Calculated properties

Mg2Pb3SnS6 (magnesium lead tin sulfide) in P3m1, No. 156, neutral sulfur interstitial (S_i), 36-atom supercell; PBE; largest shift of a host atom: 0.819 Å
WC-type TaAs, neutral boron at an interstitial site (B_i), 36-atom supercell; PBEsol; largest shift of a host atom: 0.175 Å
PbCdTe2 (lead cadmium telluride) in R-3m, No. 166, neutral lead interstitial (Pb_i), 28-atom supercell; PBEsol; largest shift of a host atom: 2.758 Å
HgO in P3221, neutral O interstitial, under -0.75% of biaxial strain in the (0001) plane, 24-atom cell; PBE+D3(BJ); largest shift of a host atom: 0.712 Å